DFT results

ordered Zr0.5Ti0.5O2 (space group P21), (001) slab, film 10.3 angstroms in thickness by r²SCAN => E_surf 2.49 J m-2
PbCdSSe (space group R3m), (11-20) slab, film 6.0 angstroms in thickness by PBEsol => E_surf 0.35 J m-2
Ga3SbS4 (space group I4/mmm), (100) slab, film 5.5 angstroms in thickness by SevenNet-0 (machine-learned potential) => E_surf -0.05 J m-2
ordered Ge0.5Si0.5O2 (space group I41md), (110) slab, film 6.5 angstroms in thickness by PBEsol => E_surf 1.10 J m-2
Ru, (10-10) slab, film 4.6 angstroms in thickness by PET-OMAD-S (machine-learned potential) => E_surf 3.09 J m-2
GaAl3N4 (space group P3m1), (11-20) surface, 6.3 Å film by PET-MAD-S 1.6+D3(BJ) (machine-learned potential) => E_surf 2.56 J m-2
SnSeTe (space group P3m1), (11-20) surface, 6.2 Å film by PET-OMAD-S (machine-learned potential) => E_surf 0.40 J m-2
SnP (space group I4mm), (100) surface, 5.7 Å film by PW91 (remark: doubtful: it includes the strain energy of another functional's geometry) => E_surf 0.62 J m-2
Co2GeSi (space group C2/m), (100) surface, 5.8 Å film by MACE-MPA-0 (machine-learned potential) => E_surf 1.67 J m-2
SnSi2CGe2 (space group Cm), (010) slab, film 3.7 angstroms in thickness by PET-MAD-S 1.6 (machine-learned potential) => E_surf 0.77 J m-2
Sc4AlN5 (space group C2/m), (100) surface, 4.5 Å film by optB88-vdW (remark: doubtful: it includes the strain energy of another functional's geometry) => E_surf 3.92 J m-2
ordered CoGa0.5Al0.5 (space group P4/mmm), (110) slab, film 10.1 angstroms in thickness by LDA (remark: doubtful: it includes the strain energy of another functional's geometry) => E_surf 2.24 J m-2
ordered Hf0.5Ti0.5S2 (space group Pc), (010) slab, film 6.2 angstroms in thickness by PBE => E_surf 0.19 J m-2
Ga2AlPAs2 (space group I-4m2), (100) slab, film 5.9 angstroms in thickness by PBEsol => E_surf 0.83 J m-2
FeCo2Ni (space group I-4m2), (100) surface, 7.0 Å film by PET-OMat-S (machine-learned potential) => E_surf 2.54 J m-2
ordered Ge0.25Si0.75O2 (space group Cmmm), (010) slab, film 9.1 angstroms in thickness by PBE => E_surf 1.05 J m-2
eta-MgZn2 (space group P63/mmc), (10-10) surface, 4.5 Å film by r²SCAN => E_surf 0.94 J m-2
Ni2GeSi (space group Pmc21), (010) surface, 11.2 Å film by PBEsol (remark: doubtful: it includes the strain energy of another functional's geometry) => E_surf 2.43 J m-2
CoCuSi4 (space group R-3m), (11-20) surface, 7.7 Å film by SevenNet-0 (machine-learned potential) => E_surf 0.96 J m-2
B32 LiZn, (111) slab, film 3.5 angstroms in thickness by LDA (remark: doubtful: it includes the strain energy of another functional's geometry) => E_surf 1.49 J m-2
MgIr2Si (space group Fm-3m), (110) slab, film 4.2 angstroms in thickness by r²SCAN => E_surf 1.55 J m-2
ordered PtGe0.5Si0.5 (space group Pmc21), (010) slab, film 6.0 angstroms in thickness by rev-vdW-DF2 => E_surf 1.85 J m-2
ordered Hf0.5Ti0.5O2 (space group C2/m), (100) slab, film 12.1 angstroms in thickness by WC (remark: doubtful: it includes the strain energy of another functional's geometry) => E_surf 0.88 J m-2
ordered PdGe0.5Si0.5 (space group Pmc21), (010) slab, film 12.6 angstroms in thickness by PBE => E_surf 1.39 J m-2
PbSnSeTe (space group R3m), (11-20) surface, 6.6 Å film by PET-OMAD-S (machine-learned potential) => E_surf 0.48 J m-2
PbCl2-type BaCl2, (001) slab, film 4.7 angstroms in thickness by rev-vdW-DF2 (remark: doubtful: it includes the strain energy of another functional's geometry) => E_surf 0.28 J m-2
BaMnAu2 (space group P4/mmm), (110) slab, film 9.7 angstroms in thickness by PBE (remark: doubtful: it includes the strain energy of another functional's geometry) => E_surf 0.27 J m-2
ZrTiSi2 (space group Pmn21), (100) surface, 5.6 Å film by PBE (remark: doubtful: it includes the strain energy of another functional's geometry) => E_surf 1.89 J m-2
rocksalt NaH, (001) slab, film 16.8 angstroms in thickness by PET-MAD-S 1.6+D3(BJ) (machine-learned potential) => E_surf 0.41 J m-2
MgZnO2 (space group I41/amd), (001) surface, 10.6 Å film by r2SCAN+rVV10 (remark: doubtful: it includes the strain energy of another functional's geometry) => E_surf 1.17 J m-2
ordered Sn0.5Ge0.5O2 (space group Cmmm), (010) slab, film 13.3 angstroms in thickness by PBE => E_surf 0.91 J m-2
orthorhombic NiGe (space group Pnma), (100) slab, film 5.3 angstroms in thickness by revPBE (remark: doubtful: it includes the strain energy of another functional's geometry) => E_surf 1.38 J m-2